{"compound": "monoclinic lanthanum yttrium sulfide(001) surface", "space_group": "P2₁/m, monoclinic", "system": "15.6 Å thin film", "method": "PET-OMAD-S (machine-learned potential)", "E_surf [J/m2]": 0.35}
{"compound": "monoclinic RbCl₂F(010) surface", "space_group": "Cm, monoclinic", "system": "9.2 Å thin film", "method": "HISS", "remark": "doubtful: it includes the strain energy of another functional's geometry", "E_surf [J/m2]": 0.11}
{"compound": "rhombohedral ordered Mg₀.₂₅Hg₀.₂₅Zn₀.₅S(112̄0) surface", "space_group": "R3m, rhombohedral", "system": "9.8 Å thin film", "method": "DFT (r2SCAN)", "E_surf [J/m2]": 0.40}
{"compound": "tetragonal Rh₃CuGa₄(100) surface", "space_group": "I4/mmm, tetragonal", "system": "4.0 Å thin film", "method": "hybrid DFT (HSE06)", "remark": "doubtful: it includes the strain energy of another functional's geometry", "E_surf [J/m2]": 1.44}
{"compound": "IrCo4Ni2", "space_group": "R3m", "system": "(11-20) surface, 6.3 Å film", "method": "DFT (PBEsol)", "E_surf [J/m2]": 2.70}
{"compound": "tetragonal Ti₂PdCu₂(110) surface", "space_group": "P4/nmm, tetragonal", "system": "9.0 Å thin film", "method": "HSEsol", "remark": "doubtful: it includes the strain energy of another functional's geometry", "E_surf [J/m2]": 2.00}
{"compound": "tetragonal Y₅PtSe₄(100) surface", "space_group": "I4/mmm, tetragonal", "system": "8.0 Å thin film", "method": "DFT (PBEsol)", "E_surf [J/m2]": 1.12}
{"compound": "AuAg6Zn2", "space_group": "C2/m", "system": "(001) surface, 9.5 Å film", "method": "DFT (PBEsol)", "E_surf [J/m2]": 1.12}
{"compound": "orthorhombic Ta₅Pt(010) surface", "space_group": "Cmmm, orthorhombic", "system": "13.5 Å thin film", "method": "hybrid DFT (HSE06)", "remark": "doubtful: it includes the strain energy of another functional's geometry", "E_surf [J/m2]": 3.18}
{"compound": "Zr3S", "space_group": "Cmcm", "system": "(010) surface, 10.0 Å film", "method": "r2SCAN+SOC", "remark": "doubtful: it includes the strain energy of another functional's geometry", "E_surf [J/m2]": 1.85}
{"compound": "tetragonal Ti₅RhSb₂(101) surface", "space_group": "I4/mcm, tetragonal", "system": "4.6 Å thin film", "method": "hybrid DFT (HSE06)", "remark": "doubtful: it includes the strain energy of another functional's geometry", "E_surf [J/m2]": 1.50}
{"compound": "tetragonal SrZn₂InGa(100) surface", "space_group": "I4mm, tetragonal", "system": "6.6 Å thin film", "method": "PET-OMat-S (machine-learned potential)", "E_surf [J/m2]": 0.68}
{"compound": "trigonal BaVRuO₆(112̄0) surface", "space_group": "P312, trigonal", "system": "5.1 Å thin film", "method": "hybrid DFT (HSE06)", "remark": "not the ground state", "E_surf [J/m2]": 0.19}
{"compound": "body-centered cubic elemental sodium(111) surface", "system": "9.6 Å thin film", "method": "WC", "remark": "doubtful: it includes the strain energy of another functional's geometry", "E_surf [J/m2]": 0.26, "experiment": "Na (bcc, Im-3m): mean surface energy = 0.273 J/m² (polycrystal, ultrasonic measurement)"}
{"compound": "tetragonal Sc₂Ge(001) surface", "space_group": "P4/nmm, tetragonal", "system": "22.3 Å thin film", "method": "DFT (r2SCAN)", "E_surf [J/m2]": 0.99}
{"compound": "NaCl-type tin monoarsenide(110) surface", "system": "12.1 Å thin film", "method": "DFT (r2SCAN)", "E_surf [J/m2]": 0.52}
{"compound": "orthorhombic Ru₂AgCu₃(010) surface", "space_group": "Amm2, orthorhombic", "system": "6.3 Å thin film", "method": "hybrid DFT (HSE06)", "remark": "doubtful: it includes the strain energy of another functional's geometry", "E_surf [J/m2]": 1.45}
{"compound": "Rh3Pt", "space_group": "I4/mmm", "system": "(100) surface, 3.8 Å film", "method": "hybrid DFT (HSE06)", "remark": "doubtful: it includes the strain energy of another functional's geometry", "E_surf [J/m2]": 2.53}
{"compound": "cubic ZrIrNiAl(110) surface", "space_group": "F4̄3m, cubic", "system": "4.4 Å thin film", "method": "DFT (PBEsol)", "E_surf [J/m2]": 1.78}
{"compound": "HfAu5", "space_group": "Cmmm", "system": "(010) surface, 12.0 Å film", "method": "SevenNet-l3i5 (machine-learned potential)", "E_surf [J/m2]": 0.75}
{"compound": "monoclinic Mn₄FeNi₅(110) surface", "space_group": "C2/m, monoclinic", "system": "7.7 Å thin film", "method": "MEAM (force field)", "E_surf [J/m2]": 1.57}
{"compound": "AuCu2Sn3", "space_group": "P-3m1", "system": "(10-10) surface, 7.3 Å film", "method": "HSE12s", "remark": "doubtful: it includes the strain energy of another functional's geometry", "E_surf [J/m2]": 0.78}
{"compound": "IrRhNi2Al4", "space_group": "P4/mmm", "system": "(110) surface, 10.4 Å film", "method": "DFT (PBEsol)", "E_surf [J/m2]": 1.89}
{"compound": "trigonal FeCoNi₂(112̄0) surface", "space_group": "P3̄m1, trigonal", "system": "6.2 Å thin film", "method": "r2SCAN+rVV10", "remark": "doubtful: it includes the strain energy of another functional's geometry", "E_surf [J/m2]": 2.76}
{"compound": "tetragonal Zr₅Te₄(001) surface", "space_group": "I4/m, tetragonal", "system": "3.8 Å thin film", "method": "DFT-LDA", "remark": "doubtful: it includes the strain energy of another functional's geometry", "E_surf [J/m2]": 1.39}
{"compound": "monoclinic Mn₅Co₂(100) surface", "space_group": "C2/c, monoclinic", "system": "10.7 Å thin film", "method": "DFT (PBEsol)", "remark": "doubtful", "E_surf [J/m2]": 3.31}
{"compound": "gamma-CuTi-type TiAg(101) surface", "system": "5.4 Å thin film", "method": "DFT (r2SCAN)", "E_surf [J/m2]": 1.74}
{"compound": "CuPt-ordered InP₀.₅As₀.₅(112̄0) surface", "space_group": "R3m, rhombohedral", "system": "6.3 Å thin film", "method": "DFT (r2SCAN)", "E_surf [J/m2]": 0.68}
{"compound": "orthorhombic V₂RhPt₃(110) surface", "space_group": "Pmm2, orthorhombic", "system": "8.7 Å thin film", "method": "PET-OMat-S (machine-learned potential)", "E_surf [J/m2]": 1.93}
{"compound": "hexagonal Sc₂Co₃Al(101̄0) surface", "space_group": "P6₃/mmc, hexagonal", "system": "8.7 Å thin film", "method": "MACE-MPA-0 (machine-learned potential)", "E_surf [J/m2]": 1.88}
{"compound": "RuIrCu", "space_group": "P4/nmm", "system": "(101) surface, 10.4 Å film", "method": "HISS", "remark": "doubtful: it includes the strain energy of another functional's geometry", "E_surf [J/m2]": 2.76}
{"compound": "tetragonal Rb₂SrSnTe₄(001) surface", "space_group": "I4̄2m, tetragonal", "system": "11.9 Å thin film", "method": "DFT (PBEsol)", "E_surf [J/m2]": 0.46}